First-principles data

formula  symmetry  system  method  remark  magnetic moment [μB/atom]  measured
CoCuAuAgSn4  Cm  -  DFT-r2SCAN  -  0.09  -
Mn4N  Pm-3m  +1.6% uniaxial strain along [111]  BLYP  doubtful  0.29  unstrained Mn4N (Pm-3m): saturation moment per atom 0.2 μB
LiCrS2  P-3m1  on the lattice of LiCrSe2  DFT (LDA)  -  0.75  -
rutile NiF2  P42/mnm  -  DFT-HSE06  -  0.00  -